hydroxylated α-Al2O3(0001), with 5.1 terminal OH and 5.1 bridging OH per nm², O atom (bonded to H and C; accepting an H bond from O, donating an H bond to O) of intact adsorbed acetylacetone (enol), coverage 0.73 per nm² | r2SCAN ΔSCF on r2SCAN+rVV10 geometries (remark: a bond of the surface opens) | core-level O 1s binding energy (from the vacuum level of the adsorbate-free surface, calibrated to one measured line): 539.47 eV | core-level O 1s binding-energy shift (relative to the substrate's own line): 2.95 eV | initial-state part of the O 1s shift (relative to the substrate's own line): 2.69 eV | final-state (screening) part of the O 1s shift (relative to the substrate's own line): 0.26 eV
bare hexagonal La2O3(0001), surface O atom (bonded to 2 La, and to C of the adsorbate; 1.2 Å above the adsorbate-free surface's top heavy atom) beside reacted hexafluorobutadiene (split into 3 × F (on La) and C4F3 (on La and O)), coverage 0.83 per nm² | PBEsol ΔSCF on r2SCAN+rVV10 geometries (remark: its lab check passed, but had no case like this; other products may be lower; a little less sure, as it converged slowly) | core-level O 1s binding energy (from the vacuum level of the adsorbate-free surface, calibrated to one measured line): 536.71 eV
surface-hydroxylated bixbyite-structured In₂O₃(111) bearing 3.4 bridge-bonded OH per nm², O atom (in C2H3O2; bonded to C, and to In of the surface; accepting an H bond from O) of reacted acetic acid (split into C2H3O2 (on In) and H (on O)), θ = 0.56 nm⁻² | r2SCAN ΔSCF on r2SCAN+rVV10 geometries (remark: other products may be lower) | core-level O 1s binding energy (from the vacuum level of the adsorbate-free surface, calibrated to one measured line): 536.38 eV | core-level O 1s binding-energy shift (relative to the substrate's own line): 2.51 eV | initial-state part of the O 1s shift (relative to the substrate's own line): 1.28 eV | final-state (screening) part of the O 1s shift (relative to the substrate's own line): 1.23 eV
pristine Cu₂O(111), surface O atom (bonded to Cu, and to C of the adsorbate; 1.3 Å above the adsorbate-free surface's top heavy atom) beside reacted 1,3-dimethylimidazol-2-ylidene (turned into C5H8N2O (with O from the slab, with no bond to the surface)), θ = 0.81 nm⁻² | HSE06 ΔSCF on r2SCAN+rVV10 geometries (remark: its lab check passed, but had no case like this; another termination may be more stable; the surface is metastable, as it has a lower form; includes a rearrangement of the slab; other products may be lower) | core-level O 1s binding energy (from the vacuum level of the adsorbate-free surface, calibrated to one measured line): 537.36 eV | core-level O 1s binding-energy shift (relative to the substrate's own line): 1.69 eV
Si(100)-2×1 surface saturated with H–Si–Si–OH dimers, all oriented the same way within a row, O atom (in a molecule with no bond to the surface; bonded to H and C; donating an H bond to O) of intact adsorbed EtCOOH, θ = 0.85 nm⁻² | PBEsol ΔSCF on r2SCAN+rVV10 geometries (remark: the surface is metastable, as it has a lower form; at best metastable, as a reacted form is lower) | core-level O 1s binding energy (from the vacuum level of the adsorbate-free surface, calibrated to one measured line): 538.02 eV
(101) face of alpha-cristobalite SiO₂ carrying 4.9 hydroxyls per square nanometre as single silanols, surface O atom (bonded to H and Si, and to Mn of the adsorbate; donating an H bond to O; 0.3 Å below the adsorbate-free surface's top heavy atom) beside the adsorbed product of the step O-H* + Mn(MeCp)(CO)3 → O-Mn(CO)3* + MeCpH, θ = 0.61 nm⁻² | HSE06 ΔSCF on r2SCAN+rVV10 geometries (remark: its lab check passed, but had no case like this; the product may have lower forms) | core-level O 1s binding energy (from the vacuum level of the adsorbate-free surface, calibrated to one measured line): 538.74 eV | core-level O 1s binding-energy shift (relative to the substrate's own line): 0.79 eV
bare (101̄0)-oriented β-Si₃N₄ surface, O atom (bonded to H and C, and to Si of the surface) of intact adsorbed EtOH, θ = 0.76 nm⁻² | HSE06 ΔSCF on r2SCAN+rVV10 geometries (remark: its lab check passed, but had no case like this; a bond of the surface opens) | core-level O 1s binding energy (from the vacuum level of the adsorbate-free surface, calibrated to one measured line): 541.78 eV
Ru(0001) with a quarter monolayer of atomic oxygen adsorbed at hcp hollows in a (2×2) arrangement, O atom (bonded to H and C; donating an H bond to O) of intact adsorbed 2,2,6,6-tetramethyl-3,5-heptanedione (enol), θ = 0.57 nm⁻² | PBEsol ΔSCF on r2SCAN+rVV10 geometries (remark: its lab check passed, but had no case like this) | core-level O 1s binding energy (from the Fermi level, calibrated to one measured line): 532.66 eV
monoclinic HfO₂(001) after amination, with bridge-bonded NH₂ at 3.8 nm⁻² and bridge-bonded OH at 3.8 nm⁻², surface O atom (bonded to H and 2 Hf; donating an H bond to F; 0.4 Å below the adsorbate-free surface's top heavy atom) beside reacted MoF6 (split into F5Mo (on O) and F (on Hf)), θ = 0.95 nm⁻² | PBEsol ΔSCF on r2SCAN+rVV10 geometries (remark: its lab check passed, but had no case like this; the surface is metastable, as it has a lower form; other products may be lower) | core-level O 1s binding energy (from the vacuum level of the adsorbate-free surface, calibrated to one measured line): 536.16 eV | core-level O 1s binding-energy shift (relative to the substrate's own line): 1.35 eV
amorphous Si₂N₂O with surface densities of 1.7 NH₂, 3.4 OH and 3.4 NH per nm², O atom (bonded to C, and to Si of the surface; accepting an H bond from O) of intact adsorbed MeCHO, θ = 0.85 nm⁻² | r2SCAN ΔSCF on r2SCAN+rVV10 geometries (remark: its lab check passed, but had no case like this; one small patch, and a learned potential made the glass; the surface is metastable, as it has a lower form; at best metastable, as a reacted form is lower) | core-level O 1s binding energy (from the vacuum level of the adsorbate-free surface, calibrated to one measured line): 537.01 eV | core-level O 1s binding-energy shift (relative to the substrate's own line): 0.65 eV | initial-state part of the O 1s shift (relative to the substrate's own line): 0.39 eV | final-state (screening) part of the O 1s shift (relative to the substrate's own line): 0.26 eV
bare (010)-oriented β-Ga₂O₃ surface, surface O atom (bonded to H and 2 Ga; 0.1 Å below the adsorbate-free surface's top heavy atom) beside the adsorbed product of the step H2 → H* + H* (H2 dissociates at a bond to H), θ = 0.73 nm⁻² | r2SCAN ΔSCF on r2SCAN+rVV10 geometries (remark: its lab check passed, but had no case like this; the surface is metastable, as it has a lower form; the product may have lower forms) | core-level O 1s binding energy (from the vacuum level of the adsorbate-free surface, calibrated to one measured line): 538.16 eV | core-level O 1s binding-energy shift (relative to the substrate's own line): 1.82 eV | initial-state part of the O 1s shift (relative to the substrate's own line): 0.92 eV | final-state (screening) part of the O 1s shift (relative to the substrate's own line): 0.90 eV
clean, distorted cubic TaN(100) surface, O atom (bonded to N, and to Ta of the surface) of intact adsorbed NO, θ = 0.65 nm⁻² | PBEsol ΔSCF on r2SCAN+rVV10 geometries (remark: its lab check passed, but had no case like this; the thin slab distorts; the surface is metastable, as it has a lower form; the slab is probably too thin, so it may be 0.4 eV off; a bond of the surface opens) | core-level O 1s binding energy (from the Fermi level, calibrated to one measured line): 532.00 eV